First-principles data

DD-PBE0 on HSE06 geometries run on zinc-blende silicon carbide, B_C-B_Si complex, 3C polytype, charge -1, spin 1/2, about C3v symmetry, nucleus: Si with 4 C at 1.88 to 1.89 Å, 4.79 Å from the atom with the most spin, mean of 3 alike finished: net spin within the atom's Voronoi cell = 0.003 electrons